Simulation summary

Task: estimate the rev-vdW-DF2 result for Ge3Si (P3m1) (+2.4% biaxial strain in the (0001) plane).
Answer: minimum optical phonon frequency ω_min at the Γ point (imaginary modes negative) 47.98 1/cm

Q: What does DFT-PBEsol give for hexagonal strontium disilicide (P6/mmm)?
A: The minimum optical phonon frequency ω_min at the Γ point (imaginary modes negative) is -37.48 1/cm.

Task: estimate the DFT (LDA) result for rutile hafnium oxide.
Answer: minimum optical phonon frequency ω_min at the Γ point (imaginary modes negative) 93.77 1/cm

Q: What does MACE-MPA-0 (machine-learned potential) give for trigonal VSi2C2Sn (P3m1)?
A: The minimum optical phonon frequency ω_min at the Γ point (imaginary modes negative) is -50.01 1/cm.

Task: estimate the DFT-PBEsol result for monoclinic potassium tungstate (C2/m).
Answer: minimum optical phonon frequency ω_min at the Γ point (imaginary modes negative) 27.86 1/cm

Q: What does DFT-PBEsol give for TaNbV2O10 (P4)?
A: The minimum optical phonon frequency ω_min at the Γ point (imaginary modes negative) is 21.15 1/cm, the mean high-frequency relative permittivity is 5.614 and the isotropically averaged refractive index n(λ → ∞) is 2.369.

Task: estimate the MACE-MPA-0 (machine-learned potential) result for C15 ZrZn2 (Fd-3m) (at 2.5 GPa).
Answer: minimum optical phonon frequency ω_min at the Γ point (imaginary modes negative) 101.2 1/cm

Task: estimate the DFT-PBEsol result for anatase-type tin dioxide (I4_1/amd) (-1.5% biaxial strain in the (100) plane).
Answer: minimum optical phonon frequency ω_min at the Γ point (imaginary modes negative) 143.2 1/cm, mean high-frequency relative permittivity 4.083 and isotropically averaged refractive index n(λ → ∞) 2.021
When unstrained SnO2 (rutile, P42/mnm) is measured, the electronic permittivity is 4 and the refractive index is 2.006.

Q: What does DFT-PBEsol give for rock-salt HfC (Fm-3m) (+1% uniaxial strain along [001])?
A: The minimum optical phonon frequency ω_min at the Γ point (imaginary modes negative) is 422.4 1/cm.

Task: estimate the DFT-PBEsol result for orthorhombic Al3Mg (Cmmm) (+3% biaxial strain in the (001) plane).
Answer: minimum optical phonon frequency ω_min at the Γ point (imaginary modes negative) 84.59 1/cm

Task: estimate the SevenNet-l3i5 (machine-learned potential) result for hexagonal Ga2Cd4O7 (P6_3/mmc).
Answer: minimum optical phonon frequency ω_min at the Γ point (imaginary modes negative) 12.49 1/cm

Task: estimate the SevenNet-0+D3(BJ) (machine-learned potential) result for rhombohedral Sn2CdMgO6 (R3).
Answer: minimum optical phonon frequency ω_min at the Γ point (imaginary modes negative) 114.9 1/cm

Q: What does DFT-PBEsol give for B2 NiAl (Pm-3m) (+0.75% biaxial strain in the (001) plane)?
A: The minimum optical phonon frequency ω_min at the Γ point (imaginary modes negative) is 300.1 1/cm.

Q: What does PET-OMAD-S (machine-learned potential) give for tetragonal Li5Cl4Br (I4/mmm) (at 8 GPa)?
A: The minimum optical phonon frequency ω_min at the Γ point (imaginary modes negative) is 64.05 1/cm.

Q: What does DFT (r2SCAN) give for omega-titanium?
A: The minimum optical phonon frequency ω_min at the Γ point (imaginary modes negative) is 153.0 1/cm.

Q: What does DFT (LDA) give for a sheet of Bi2Se3?
A: The minimum optical phonon frequency ω_min at the Γ point (imaginary modes negative) is 41.88 1/cm.

Task: estimate the SevenNet-l3i5 (machine-learned potential) result for Pb2HfSnO6 (I4/m).
Answer: minimum optical phonon frequency ω_min at the Γ point (imaginary modes negative) -73.74 1/cm

Q: What does SevenNet-l3i5+D3(BJ) (machine-learned potential) give for cubic Al6Mg4O12S (I-43m)?
A: The minimum optical phonon frequency ω_min at the Γ point (imaginary modes negative) is 148.5 1/cm.

Q: What does rVV10 give for a sheet of GeSb2S2Te2 (+1.6% biaxial strain in its plane)?
A: The minimum optical phonon frequency ω_min at the Γ point (imaginary modes negative) is 26.70 1/cm.

Task: estimate the MACE-MPA-0 (machine-learned potential) result for Cs2NaBiF6 (Fm-3m) (on the lattice of Cs2CuBiF6).
Answer: minimum optical phonon frequency ω_min at the Γ point (imaginary modes negative) 51.49 1/cm

Task: estimate the MACE-MPA-0 (machine-learned potential) result for rhombohedral B6Sb (R-3m).
Answer: minimum optical phonon frequency ω_min at the Γ point (imaginary modes negative) 140.9 1/cm

Q: What does DFT-PBEsol give for beta-cobalt aluminide (+4.5% uniaxial strain along [111])?
A: The minimum optical phonon frequency ω_min at the Γ point (imaginary modes negative) is 278.8 1/cm.

Task: estimate the rSCAN result for rhombohedral germanium selenide (R3m) (remark: doubtful: it relaxed to a cell whose proportions differ from the given one's by over 8%).
Answer: minimum optical phonon frequency ω_min at the Γ point (imaginary modes negative) 123.1 1/cm

Task: estimate the DFT-PBEsol result for B2 ZnAu (Pm-3m) (-2% biaxial strain in the (001) plane).
Answer: minimum optical phonon frequency ω_min at the Γ point (imaginary modes negative) 140.1 1/cm

Q: What does SevenNet-l3i5+D3(BJ) (machine-learned potential) give for Na3AsSe3 (R3c)?
A: The minimum optical phonon frequency ω_min at the Γ point (imaginary modes negative) is 52.99 1/cm.

Task: estimate the PET-MAD-S 1.6 (machine-learned potential) result for orthorhombic CdPbSe2 (Pmn2_1).
Answer: minimum optical phonon frequency ω_min at the Γ point (imaginary modes negative) 29.06 1/cm

Task: estimate the DFT-PBE result for trigonal ZnCdMgS3 (P3m1).
Answer: minimum optical phonon frequency ω_min at the Γ point (imaginary modes negative) 44.31 1/cm, mean high-frequency relative permittivity 5.277 and isotropically averaged refractive index n(λ → ∞) 2.297

Task: estimate the PET-OMat-S (machine-learned potential) result for monoclinic Al4Cu3NiTi4 (Pm).
Answer: minimum optical phonon frequency ω_min at the Γ point (imaginary modes negative) 96.63 1/cm

Q: What does MACE-MPA-0 (machine-learned potential) give for tetragonal HfSiS (P4/nmm) (+2% biaxial strain in the (001) plane, other dimensions held)?
A: The minimum optical phonon frequency ω_min at the Γ point (imaginary modes negative) is 88.03 1/cm.

Q: What does DFT (r2SCAN) give for CsH2PO4 (P21) (-2.4% biaxial strain in the (001) plane, other dimensions held)?
A: The minimum optical phonon frequency ω_min at the Γ point (imaginary modes negative) is 47.91 1/cm, the mean high-frequency relative permittivity is 2.375 and the isotropically averaged refractive index n(λ → ∞) is 1.541.
As measured, unstrained CsH2PO4 (P21/m) has a refractive index of 1.508 (at 589 nm, least principal value, optical microscopy).

Task: estimate the DFT-PBEsol result for tetragonal GaInTe2 (I4/mcm).
Answer: minimum optical phonon frequency ω_min at the Γ point (imaginary modes negative) -41.81 1/cm

Q: What does MACE-MPA-0+D3(BJ) (machine-learned potential) give for rhombohedral HgCdSSe (R3m)?
A: The minimum optical phonon frequency ω_min at the Γ point (imaginary modes negative) is 25.06 1/cm.